Computed values

amorphous Ga-Zn oxide (Ga:Zn = 2:1), Ga atom (neighbours O at 1.83, 1.84 and 1.89 Å; H at 1.55 Å; nearest metal Ga at 2.88 Å; 1.55 Å from the defect) at interstitial H (charge -1; as H on metal; nearest metals Ga at 1.5 Å, Ga at 2.5 Å, Ga at 2.8 Å, Ga at 3.0 Å and Ga at 3.1 Å) / HSE06 ΔSCF on r2SCAN geometries (remark: not checked against measurements; a learned potential made the glass; usually not the lowest form at this charge; without the cell's charged background, about 0.2 eV higher per unit of positive charge) / core-level Ga 2p binding-energy shift (relative to its element's mean in the defect-free film) -0.56 eV